Al3NiLa [Pnma] | DFT-r2SCAN | resistivity × MFP, worst axis: 43.2 ×10⁻¹⁶ Ω m²
GaNiY4 [P21/m] | DFT-r2SCAN | resistivity × MFP, worst axis: 67.0 ×10⁻¹⁶ Ω m²
Pd2RhZr3 [Cmmm] | DFT-r2SCAN | resistivity × MFP, worst axis: 14.5 ×10⁻¹⁶ Ω m²
V4GaC2Sb [P-6m2] | DFT-r2SCAN | resistivity × MFP, worst axis: 38.4 ×10⁻¹⁶ Ω m² | transport spin polarisation: -17 %
Pt12NbY3 [P4/mmm] | DFT-r2SCAN | resistivity × MFP, worst axis: 21.7 ×10⁻¹⁶ Ω m²
HfNi3Pt4 [I4/mmm] | DFT-r2SCAN | resistivity × MFP, worst axis: 20.3 ×10⁻¹⁶ Ω m² | transport spin polarisation: 13 %
Ca2Pd2Au5In [P4/mbm] | DFT-r2SCAN | resistivity × MFP, worst axis: 20.4 ×10⁻¹⁶ Ω m²
Hf5P2Te4 [R-3m] | r2SCAN+rVV10 | resistivity × MFP, worst axis: 216 ×10⁻¹⁶ Ω m²
Pd5MgAs [P4/mmm] | DFT-r2SCAN | resistivity × MFP, worst axis: 19.8 ×10⁻¹⁶ Ω m²
Sc4Au3Sn [R-3m] | DFT-r2SCAN | resistivity × MFP, worst axis: 20.6 ×10⁻¹⁶ Ω m²
ZnRh5Ta4 [P4/mmm] | DFT-r2SCAN | resistivity × MFP, worst axis: 11.0 ×10⁻¹⁶ Ω m²
PtPd2Mg3Y3 [P-62m] | DFT-r2SCAN | resistivity × MFP, worst axis: 26.2 ×10⁻¹⁶ Ω m²
Y8PTe4S3 [R-3m] | r2SCAN+rVV10 | resistivity × MFP, worst axis: 90.0 ×10⁻¹⁶ Ω m²
La7GeN5 [Cmcm] | DFT-r2SCAN | resistivity × MFP, worst axis: 125 ×10⁻¹⁶ Ω m² | transport spin polarisation: -5 %
HfAgAu [P4/mmm] | DFT-r2SCAN | resistivity × MFP, worst axis: 93.3 ×10⁻¹⁶ Ω m² | transport spin polarisation: -26 %
Pd8SbSe2 [C2/m] | DFT-r2SCAN | resistivity × MFP, worst axis: 25.7 ×10⁻¹⁶ Ω m²
Ag2SbTeSe4 [C2/c] | DFT-r2SCAN | resistivity × MFP, worst axis: 37.4 ×10⁻¹⁶ Ω m²
Zn2Au2Mg2Y [R-3m] | DFT-r2SCAN | resistivity × MFP, worst axis: 19.5 ×10⁻¹⁶ Ω m²
Ir2V4CN [P-3m1] | DFT-r2SCAN | resistivity × MFP, worst axis: 17.7 ×10⁻¹⁶ Ω m²
GaHgMg2Li4 [P-4m2] | DFT-r2SCAN | resistivity × MFP, worst axis: 15.5 ×10⁻¹⁶ Ω m²
Co2VTi [P4/mmm] | DFT-r2SCAN | resistivity × MFP, worst axis: 12.5 ×10⁻¹⁶ Ω m² | transport spin polarisation: 40 %
Al2ZnRh4Fe [P4/mmm] | DFT-r2SCAN | resistivity × MFP, worst axis: 25.7 ×10⁻¹⁶ Ω m² | transport spin polarisation: 45 %
RuAg6Cl12 [R-3] | r2SCAN+rVV10 | resistivity × MFP, worst axis: 965 ×10⁻¹⁶ Ω m² | transport spin polarisation: -1 %
Ta3Y2Si4 [P21/c] | DFT-r2SCAN | resistivity × MFP, worst axis: 31.6 ×10⁻¹⁶ Ω m²